An Al atom (bonded to O and 2 C, and to O of the surface) of intact adsorbed AlMe2(OiPr) on 4H-SiC(0001) with each outermost Si capped by one OH (surface coverage 1.02 nm⁻²) was studied in r²SCAN ΔSCF on r²SCAN+rVV10 geometries (remark: its lab check passed, but had no case like this; an idealized termination; its calibration, in a metal, may not carry over), where its Al 2p3/2 core ionization energy (relative to the vacuum level of the surface with no adsorbate, calibrated using one experimental peak) equals 77.92 eV.
Within PBEsol ΔSCF on r²SCAN+rVV10 geometries, an Al atom (bonded to C and 2 Cl, and to N of the surface) of intact adsorbed AlMeCl2 on clean TiN(100) surface (surface coverage 0.86 nm⁻²) (remark: its lab check passed, but had no case like this; its calibration, in a metal, may not carry over) is found to have an Al 2p3/2 binding energy (referenced to the Fermi level, calibrated to one measured line) of 74.45 eV.
An Al atom (bonded to 3 H and N, and to 3 Cu of the surface) of intact adsorbed AlH3(NEtMe2) on bare Cu(111) slab (surface coverage 1.14 nm⁻²) was studied in r²SCAN ΔSCF on r²SCAN+rVV10 geometries (remark: its lab check passed, but had no case like this; its calibration, in a metal, may not carry over; at best metastable, as a reacted form is lower), where its Al 2p3/2 binding energy (referenced to the Fermi level, calibrated to one measured line) equals 73.31 eV.
Within HSE06 ΔSCF on r²SCAN+rVV10 geometries, an Al atom (bonded to 3 C, and to O of the surface) of intact adsorbed AlMe3 on clean m-HfO2(-111) (surface coverage 0.76 nm⁻²) (remark: its lab check passed, but had no case like this; its calibration, in a metal, may not carry over) is found to have an Al 2p3/2 core ionization energy (relative to the vacuum level of the surface with no adsorbate, calibrated using one experimental peak) of 77.44 eV.
A surface Al atom (bonded to 4 O, and to O of the adsorbate; 1.8 Å below the adsorbate-free surface's top heavy atom) beside intact adsorbed BuPO3H2 on amorphous Al2O3 with 7.2 OH per nm² (coverage 0.45 per nm²) was studied in PBEsol ΔSCF on r²SCAN+rVV10 geometries (remark: its lab check passed, but had no case like this; one small patch, and a learned potential made the glass; the surface is metastable, as it has a lower form; its calibration, in a metal, may not carry over), where its Al 2p3/2 core ionization energy (relative to the vacuum level of the surface with no adsorbate, calibrated using one experimental peak) equals 79.56 eV.
Within RPBE ΔSCF on r²SCAN+rVV10 geometries, an Al atom (bonded to 3 N, and to Ru of the surface) of intact adsorbed Al(NMe2)3 on 1 ML H(fcc)/Ru(0001) (surface coverage 0.99 nm⁻²) (remark: its lab check passed, but had no case like this; its calibration, in a metal, may not carry over; a bond of the surface opens) is found to have an Al 2p3/2 binding energy (referenced to the Fermi level, calibrated to one measured line) of 72.85 eV.
A surface Al atom (bonded to 7 Al, and to C of the adsorbate; 0.2 Å above the adsorbate-free surface's top heavy atom) beside the adsorbed product of the step OMe* → H2C=O* + H* (earlier: OMe is adsorbed alone) on bare Al(111) slab (surface coverage 0.91 nm⁻²) was studied in r²SCAN ΔSCF on r²SCAN+rVV10 geometries (remark: its lab check passed, but had no case like this; the product may have lower forms), where its Al 2p3/2 binding energy (referenced to the Fermi level, calibrated to one measured line) equals 72.69 eV, its aluminum 2p3/2 core-electron binding energy shift (ΔCEBE) from the same level in the substrate equals 0.03 eV, its initial-state part of BE(Al 2p3/2) − BE(substrate Al 2p3/2) equals -0.09 eV and its Al 2p3/2 final-state shift vs. the substrate line equals 0.12 eV.
Within PBEsol ΔSCF on r²SCAN+rVV10 geometries, a surface Al atom (bonded to 3 N, and to O of the adsorbate; 1.9 Å below the adsorbate-free surface's top heavy atom; one of 2 alike) beside intact adsorbed acetic acid on (0001) surface of AlN with three fluorine atoms for every four outermost aluminum atoms (surface coverage 1.00 nm⁻²) (remark: its lab check passed, but had no case like this; the slab has an unscreened polarization field; the slab's own field lowers the top's lines by roughly 0.55 eV against the substrate's; its calibration, in a metal, may not carry over; a bond of the surface opens) is found to have an Al 2p3/2 core ionization energy (relative to the vacuum level of the surface with no adsorbate, calibrated using one experimental peak) of 80.28 eV.
An Al atom (bonded to O and 2 C, and to O of the surface) of intact adsorbed AlMe2(OiPr) on OH/NH-terminated β-Si3N4(0001) with 6.0 OH nm⁻² and 6.0 NH nm⁻² (surface coverage 0.67 nm⁻²) was studied in r²SCAN ΔSCF on r²SCAN+rVV10 geometries (remark: its lab check passed, but had no case like this; the surface is metastable, as it has a lower form; its calibration, in a metal, may not carry over), where its Al 2p3/2 core ionization energy (relative to the vacuum level of the surface with no adsorbate, calibrated using one experimental peak) equals 78.58 eV.
An Al atom (bonded to 3 N, and to Ir of the surface) of intact adsorbed Al(NMe2)3 on bare Ir(111) slab (surface coverage 0.98 nm⁻²) was studied in PBEsol ΔSCF on r²SCAN+rVV10 geometries (remark: its lab check passed, but had no case like this; its calibration, in a metal, may not carry over), where its Al 2p3/2 binding energy (referenced to the Fermi level, calibrated to one measured line) equals 72.40 eV.
Within PBEsol ΔSCF on r²SCAN+rVV10 geometries, an Al atom (bonded to C and 2 Cl, and to O of the surface) of intact adsorbed AlMeCl2 on (OH + H)/Si(100)-(2×1) (one pair per dimer, all OH on one side of the row) (surface coverage 0.85 nm⁻²) (remark: its lab check passed, but had no case like this; the surface is metastable, as it has a lower form; its calibration, in a metal, may not carry over) is found to have an Al 2p3/2 core ionization energy (relative to the vacuum level of the surface with no adsorbate, calibrated using one experimental peak) of 78.66 eV.